DFT results

Task: estimate the r2SCAN result for LiPdGe2 (lithium palladium germanide) (Pbam) (wavelength: 800, thickness: 10).
Answer: share of sunlight that a flat surface absorbs 35 %, transmittance of daylight through a film 10 nm thick 19 %, width of the hyperbolic range of photon energy 0.00 eV and contrast of the reflectance between polarisations at 800 nm 4 points

Task: estimate the r2SCAN result for ScRuSi (scandium ruthenium silicide) (P-62m).
Answer: share of sunlight that a flat surface absorbs 46 %, plasmonic quality −ε1/ε2 at 633 nm 0.00, reflectance at 633 nm 57 %, transmittance of daylight through a film 10 nm thick 24 %, contrast of the reflectance between polarisations at 633 nm 7 points and mean ε2 of the transitions between bands from 800 to 2500 nm 18.2

Task: estimate the r2SCAN result for Pd4InPbBi2 intermetallic (Cm).
Answer: share of sunlight that a flat surface absorbs 32 %, plasmonic quality −ε1/ε2 at 800 nm 0.42, reflectance at 800 nm 69 % and transmittance of daylight through a film 10 nm thick 20 %

Q: What does r2SCAN give for NbPt2 intermetallic (Immm)?
A: The share of sunlight that a flat surface absorbs is 40 %, the plasmonic quality −ε1/ε2 at 633 nm is 0.00, the reflectance at 633 nm is 57 % and the transmittance of daylight through a film 10 nm thick is 18 %.

Task: estimate the r2SCAN+rVV10 result for NaBa3N (P63/mmc).
Answer: share of sunlight that a flat surface absorbs 55 %, plasmonic quality −ε1/ε2 at 1550 nm 1.16, reflectance at 1550 nm 76 % and contrast of the reflectance between polarisations at 1550 nm 14 points

Task: estimate the r2SCAN result for LuMg2B6 (P6/mmm).
Answer: share of sunlight that a flat surface absorbs 52 %, plasmonic quality −ε1/ε2 at 633 nm 0.00 and reflectance at 633 nm 46 %

Task: estimate the r2SCAN result for CaYPd2 intermetallic (Fm-3m).
Answer: share of sunlight that a flat surface absorbs 36 %, plasmonic quality −ε1/ε2 at 633 nm 1.16, reflectance at 633 nm 68 % and transmittance of daylight through a film 10 nm thick 50 %

Task: estimate the r2SCAN+rVV10 result for BaCu intermetallic (P63/mmc).
Answer: share of sunlight that a flat surface absorbs 41 %, plasmonic quality −ε1/ε2 at 633 nm 1.08, reflectance at 633 nm 68 %, transmittance of daylight through a film 10 nm thick 50 %, contrast of the reflectance between polarisations at 633 nm 12 points and ratio of the second-greatest to the greatest of the three principal plasma energies 1